When Cmcm NiB(010) on R-3m B6P(10-11) is calculated with r2SCAN+rVV10 with HSE06 band edges (remark: this method failed a lab check: a barrier's change between two metals on one substrate), the Schottky barrier height for electrons is 1.82 eV and the Schottky barrier height for holes is 1.38 eV.